DFT results

Task: estimate the r²SCAN result for Ba2LaReO6 (Fm-3m, No. 225).
Answer: G-modulus 42.4 GPa, elastic modulus 115 GPa, ν 0.36, ρ 7.22 g/cc, bulk modulus −V(∂P/∂V) 138 GPa and A^U 1.3

Q: What does r²SCAN give for Na5VO5 (Pbcm, No. 57)?
A: The G-modulus is 28.6 GPa, the elastic modulus is 72.2 GPa, the ν is 0.26, the ρ is 2.72 g/cc, the bulk modulus −V(∂P/∂V) is 50.7 GPa and the A^U is 0.22.

Q: What does r²SCAN give for Y2Co2SnSiC (Cm, No. 8)?
A: The G-modulus is 62.8 GPa, the elastic modulus is 158 GPa, the ν is 0.26, the ρ is 6.37 g/cc, the bulk modulus −V(∂P/∂V) is 111 GPa and the A^U is 0.55.

Task: estimate the r²SCAN result for Ti10ZnSb5 (I422, No. 97).
Answer: G-modulus 66.8 GPa, elastic modulus 170 GPa, ν 0.27, ρ 6.64 g/cc, bulk modulus −V(∂P/∂V) 124 GPa and A^U 0.21

Q: What does r²SCAN give for Ag(O2)F (C222_1, No. 20)?
A: The G-modulus is 6.2 GPa, the elastic modulus is 17.0 GPa, the ν is 0.38, the ρ is 4.57 g/cc, the bulk modulus −V(∂P/∂V) is 22.3 GPa and the A^U is 4.5.

Q: What does r²SCAN give for TiPdCu4 (F-43m, No. 216)?
A: The G-modulus is 70.6 GPa, the elastic modulus is 186 GPa, the ν is 0.32, the ρ is 8.89 g/cc, the bulk modulus −V(∂P/∂V) is 172 GPa and the A^U is 0.00.

Task: estimate the r²SCAN result for Na2U2SiO8F2 (I4_1/amd, No. 141).
Answer: G-modulus 28.1 GPa, elastic modulus 75.3 GPa, ν 0.34, ρ 5.33 g/cc, bulk modulus −V(∂P/∂V) 77.2 GPa and A^U 3.5

Task: estimate the r²SCAN result for HfNbAg2Ge4 (P4mm, No. 99).
Answer: G-modulus 64.8 GPa, elastic modulus 166 GPa, ν 0.28, ρ 9.35 g/cc, bulk modulus −V(∂P/∂V) 124 GPa and A^U 0.70

Q: What does r²SCAN give for Pd4Al (P213)?
A: The G-modulus is 44.8 GPa, the elastic modulus is 124 GPa, the ν is 0.38, the ρ is 10.2 g/cc, the bulk modulus −V(∂P/∂V) is 177 GPa and the A^U is 0.30.

Q: What does r²SCAN give for Ca2Fe2P2N (C2/m)?
A: The G-modulus is 48.5 GPa, the elastic modulus is 120 GPa, the ν is 0.24, the ρ is 3.86 g/cc, the bulk modulus −V(∂P/∂V) is 75.3 GPa and the A^U is 0.37.

Task: estimate the r²SCAN result for Ag4In (I4/m, No. 87).
Answer: G-modulus 23.5 GPa, elastic modulus 65.0 GPa, ν 0.39, ρ 10 g/cc, bulk modulus −V(∂P/∂V) 94.4 GPa and A^U 3.1

Q: What does r²SCAN+rVV10 give for SiAsS3 (C2/m)?
A: The G-modulus is 12.3 GPa, the elastic modulus is 31.5 GPa, the ν is 0.27, the ρ is 2.97 g/cc, the bulk modulus −V(∂P/∂V) is 17.4 GPa and the A^U is 9.2.